Simulation summary

ordered CdGeP1.5As0.5 [C2]
functional: PET-OMat-S+D3(BJ) (machine-learned potential)
K_0: 67 GPa

Ti5Ru6Zn [Immm], neutral Zn-on-Ti antisite (site 1 of 3), cell size N_atoms = 24
functional: r2SCAN meta-GGA
DOS within ~0.4 eV of E_F: 0.537 states/eV per atom

ordered Ba0.5Sr0.5CaZnN2 [Amm2]
functional: HISS
K_0: 75 GPa

AgBSe2 [I-42d]
functional: PET-MAD-S 1.6+D3(BJ) (machine-learned potential)
remark: doubtful: the cell is unstable against strain in DFT
elastic stiffness c11: 112.5 GPa
elastic stiffness c12: 64.47 GPa
elastic stiffness c13: 63.52 GPa
elastic stiffness c33: 77.65 GPa
elastic stiffness c44: -24.06 GPa